## AlBi3Ga3P (space group #38)
PET-OMat-S (machine-learned potential) results
lowest optical phonon at the zone centre (negative if imaginary): 21.46 cm⁻¹

## InPd2Zr (space group #194)
LDA results
density of states within about 0.2 eV of the Fermi level: 0.644 states/eV per atom

## AgCaPd (space group #74)
r²SCAN results
resistivity at 300 K: 7.9 μΩ cm

## Ca2MgS3 (space group P-3m1)
SCAN+rVV10 results
volume: 21.0 Å³ per atom

## S3Sn2 (space group #12)
rVV10 results
remark: doubtful: it relaxed to a cell whose proportions differ from the given one's by over 8%
energy of formation: -0.50 eV per atom
experimental value: S3Sn2 (Pnma): formation enthalpy -263.59 kJ/mol, or -0.54639 eV/atom (298 K)

## Ti2RhAl8 (space group P4/mmm)
SevenNet-0 (machine-learned potential) results
shear modulus (Hill average): 21.18 GPa
Young's modulus (Hill average): 59.57 GPa
elastic constant C11: 139.1 GPa
elastic constant C12: 76.84 GPa
elastic constant C13: 95.91 GPa
elastic constant C33: 141.2 GPa

## BrIPb (space group #11), +2% biaxial strain in the (100) plane
r2SCAN+rVV10 results
energy relative to the unstrained cell: 2.550 meV/atom
mean in-plane stress, positive in tension: 0.512 GPa

## CdP2Pb (space group #122)
GGA-PBEsol results
energy of formation: 0.12 eV per atom

## Cs2F5OSb (space group #107)
DD-RSH-CAM results
theoretical smallest direct gap: 8.852 eV

## ordered Mg0.5Zn0.5Te (space group #122), +1% biaxial strain in the (110) plane
HSE results
lowest optical phonon at the zone centre (negative if imaginary): 58.33 cm⁻¹

## AlSn3Sr (space group #107)
SOGGA11 results
density of states within about 0.2 eV of the Fermi level: 0.392 states/eV per atom

## AlO4W (space group #65), +1% biaxial strain in the (001) plane
r2SCAN+SOC results
theoretical band gap: 0.00 eV

## MgSb2Si (space group #8)
LDA results
theoretical band gap: 0.00 eV

## CdInSbSe (space group #160)
GGA-PBEsol results
remark: doubtful: two programs disagree under PBEsol
mean lattice thermal conductivity at 300 K: 5.855 W/(m K)
lattice thermal conductivity across the c axis at 300 K: 5.764 W/(m K)
lattice thermal conductivity along the c axis at 300 K: 6.036 W/(m K)
mean lattice thermal conductivity at 300 K with a single isotope of each element: 5.909 W/(m K)

## PbS2Se2Zn3 (space group #6)
HISS results
mean electron mass: 0.50 electron masses

## Cs2Pd2PtSe4 (space group #69)
PBE0 results
theoretical smallest direct gap: 2.783 eV